DFT results

According to r²SCAN, wolframite-type GaTaO4 (space group P2/c) has a one-dimensional r.m.s. amplitude of vibration of gallium atoms at 0 K of 0.036 angstrom, a one-dimensional r.m.s. amplitude of vibration of tantalum atoms at 0 K of 0.026 angstrom and a one-dimensional r.m.s. amplitude of vibration of oxygen atoms at 0 K of 0.051 angstrom.

At the r²SCAN level, Cr3Ir (space group Pm-3n) shows a one-dimensional r.m.s. amplitude of vibration of chromium atoms at 0 K of 0.040 angstrom and a one-dimensional r.m.s. amplitude of vibration of iridium atoms at 0 K of 0.028 angstrom.

At the r²SCAN level, RuPSe (space group P2₁/c) shows a one-dimensional r.m.s. amplitude of vibration of ruthenium atoms at 0 K of 0.029 angstrom, a one-dimensional r.m.s. amplitude of vibration of phosphorus atoms at 0 K of 0.043 angstrom and a one-dimensional r.m.s. amplitude of vibration of selenium atoms at 0 K of 0.033 angstrom.

At the r²SCAN level, Ba₄SrF₁₀ (space group I4/m) shows a one-dimensional r.m.s. amplitude of vibration of barium atoms at 0 K of 0.037 angstrom, a one-dimensional r.m.s. amplitude of vibration of strontium atoms at 0 K of 0.041 angstrom and a one-dimensional r.m.s. amplitude of vibration of fluorine atoms at 0 K of 0.066 angstrom.

According to r²SCAN+U, Li2MnF6 (space group P-3m1) has a one-dimensional r.m.s. amplitude of vibration of lithium atoms at 0 K of 0.093 angstrom, a one-dimensional r.m.s. amplitude of vibration of manganese atoms at 0 K of 0.038 angstrom and a one-dimensional r.m.s. amplitude of vibration of fluorine atoms at 0 K of 0.061 angstrom.

According to r²SCAN+U, CoP₂O₆ (space group C2/c) has a one-dimensional r.m.s. amplitude of vibration of cobalt atoms at 0 K of 0.041 angstrom, a one-dimensional r.m.s. amplitude of vibration of phosphorus atoms at 0 K of 0.041 angstrom and a one-dimensional r.m.s. amplitude of vibration of oxygen atoms at 0 K of 0.060 angstrom.

According to r²SCAN, MgHgS₂ (space group R3m) has a one-dimensional r.m.s. amplitude of vibration of magnesium atoms at 0 K of 0.061 angstrom, a one-dimensional r.m.s. amplitude of vibration of mercury atoms at 0 K of 0.047 angstrom and a one-dimensional r.m.s. amplitude of vibration of sulfur atoms at 0 K of 0.055 angstrom.

According to r²SCAN, Ba₂CaB₂S₆ (space group C2/m) has a one-dimensional r.m.s. amplitude of vibration of barium atoms at 0 K of 0.044 angstrom, a one-dimensional r.m.s. amplitude of vibration of calcium atoms at 0 K of 0.054 angstrom, a one-dimensional r.m.s. amplitude of vibration of boron atoms at 0 K of 0.061 angstrom and a one-dimensional r.m.s. amplitude of vibration of sulfur atoms at 0 K of 0.059 angstrom.

At the r²SCAN level, SrCo₂Ge₂ (space group I4/mmm) shows a one-dimensional r.m.s. amplitude of vibration of strontium atoms at 0 K of 0.041 angstrom, a one-dimensional r.m.s. amplitude of vibration of cobalt atoms at 0 K of 0.042 angstrom and a one-dimensional r.m.s. amplitude of vibration of germanium atoms at 0 K of 0.041 angstrom.

According to r²SCAN+rVV10, 2H-NbSe₂ (space group P6₃/mmc) has a one-dimensional r.m.s. amplitude of vibration of niobium atoms at 0 K of 0.035 angstrom and a one-dimensional r.m.s. amplitude of vibration of selenium atoms at 0 K of 0.040 angstrom.

At the r²SCAN level, Mg2(SeO3)F2 (space group Pnma) shows a one-dimensional r.m.s. amplitude of vibration of magnesium atoms at 0 K of 0.050 angstrom, a one-dimensional r.m.s. amplitude of vibration of selenium atoms at 0 K of 0.036 angstrom, a one-dimensional r.m.s. amplitude of vibration of oxygen atoms at 0 K of 0.057 angstrom and a one-dimensional r.m.s. amplitude of vibration of fluorine atoms at 0 K of 0.059 angstrom.

At the r²SCAN+rVV10 level, YI3 (space group R-3) shows a one-dimensional r.m.s. amplitude of vibration of yttrium atoms at 0 K of 0.046 angstrom and a one-dimensional r.m.s. amplitude of vibration of iodine atoms at 0 K of 0.049 angstrom.